{"compound": "TaCu2S4", "space_group": "P-42m", "method": "r²SCAN+rVV10", "interband part of Im ε(ω) at a photon energy of 3 eV": 3.9, "interband part of Im ε(ω) at a photon energy of 5 eV": 6.8}
{"compound": "AuCu4", "space_group": "C2/m", "method": "r2SCAN", "mean interband ε″ (800–2500 nm)": 20}
{"compound": "Rb2Cu3NpF12", "space_group": "C2", "method": "r²SCAN+U+rVV10", "4p orbital population per Rb atom (occupied states)": 6.0, "DOS-weighted average of E − E_VBM over occupied Rb 4p states [eV]": -9.54, "3d orbital population per Cu atom (occupied states)": 9.1, "DOS-weighted average of E − E_VBM over occupied Cu 3d states [eV]": -4.11, "6d orbital population per Np atom (occupied states)": 1.1, "DOS-weighted average of E − E_VBM over occupied Np 6d states [eV]": -4.99}
{"compound": "IrNi4Co3", "space_group": "C2/m", "method": "r2SCAN", "magnetization M [μB per atom]": 1.14}
{"compound": "Ni2Si3", "space_group": "P6_3/mmc", "method": "r2SCAN", "modulus of rigidity (G) [GPa]": 71.0, "elastic modulus (E) [GPa]": 187, "Poisson's ratio": 0.32, "mass per unit volume [g cm⁻³]": 5.22, "modulus of hydrostatic compression [GPa]": 173, "AU": 1.5}
{"compound": "BaVF6", "space_group": "P-1", "method": "r²SCAN+U", "single-crystal elastic constant C45 [GPa]": 4.8, "single-crystal elastic constant C46 [GPa]": 5.3, "single-crystal elastic constant C56 [GPa]": 2.9}
{"compound": "NiMn2O4", "space_group": "Fdd2", "method": "r²SCAN+U", "DOS effective mass md* of the conduction band [m0]": 2.5, "CB effective density of states at 300 K [per cm³]": 9.8e+19, "energy of the next same-spin conduction band above the lowest conduction band [eV]": 0.02, "hole effective mass [m0]": 3.0, "effective hole mass for density of states calculations [m0]": 8.5, "effective density of states in the valence band at 300 K [per cm³]": 6.2e+20}
{"compound": "GaInCa2Se5", "space_group": "Cmc2_1", "method": "r²SCAN+rVV10", "4p orbital population per Se atom (occupied states)": 4.9, "DOS-weighted average of E − E_VBM over occupied Se 4p states [eV]": -1.97}
{"compound": "IrPd2Te6", "space_group": "C2/m", "method": "r²SCAN+rVV10", "hyperbolic window width [eV]": 0.00, "mean interband ε″ (800–2500 nm)": 27}
{"compound": "CaKBO3", "space_group": "P6_3/mmc", "method": "r²SCAN shifted to the HSE06 gap", "long-wavelength limit of the optical refractive index n∞": 1.63, "electronic dielectric constant": 2.67, "index of refraction n for 589 nm light": 1.65, "static electronic birefringence": 0.021, "birefringence value (Δn) at λ = 589 nm": 0.022, "Vd": 62}
{"compound": "HfTlNaF6", "space_group": "P-31c", "method": "r2SCAN", "DOS effective mass md* of the conduction band [m0]": 0.78, "CB effective density of states at 300 K [per cm³]": 1.7e+19, "E_CB2 − E_CB1 [eV]": 0.85, "hole effective mass [m0]": 1.7, "effective hole mass for density of states calculations [m0]": 1.8, "effective density of states in the valence band at 300 K [per cm³]": 5.8e+19}
{"compound": "GaIn4IrLa", "space_group": "P4/mmm", "method": "r2SCAN", "reflectance at 450 nm [%]": 55, "reflectance at 550 nm [%]": 61, "reflectance at 633 nm [%]": 61, "reflectance at 650 nm [%]": 61}
{"compound": "In4IrS", "space_group": "Imma", "method": "r2SCAN", "reflectance at 450 nm [%]": 41, "reflectance at 550 nm [%]": 45, "reflectance at 633 nm [%]": 41, "reflectance at 650 nm [%]": 41}
{"compound": "C20H10F2N2O2", "space_group": "P-1", "method": "r²SCAN+rVV10", "electron m* at 14° relative to [110] [m0]": 2.0, "electron m* at 11° relative to [101] [m0]": 4.7}
{"compound": "ZnIrNiTa", "space_group": "F-43m", "method": "r2SCAN", "interband part of Im ε(ω) at a photon energy of 0.5 eV": 87, "interband part of Im ε(ω) at a photon energy of 0.75 eV": 90, "interband part of Im ε(ω) at a photon energy of 1 eV": 45, "interband part of Im ε(ω) at a photon energy of 1.25 eV": 13, "interband part of Im ε(ω) at a photon energy of 1.5 eV": 13, "interband part of Im ε(ω) at a photon energy of 2 eV": 22}
{"compound": "InY2La5", "space_group": "Fmm2", "method": "r2SCAN", "single-crystal elastic constant C11 [GPa]": 60.4, "single-crystal elastic constant C12 [GPa]": 22.7, "single-crystal elastic constant C13 [GPa]": 20.2, "single-crystal elastic constant C22 [GPa]": 58.6, "single-crystal elastic constant C23 [GPa]": 23.1, "single-crystal elastic constant C33 [GPa]": 58.0}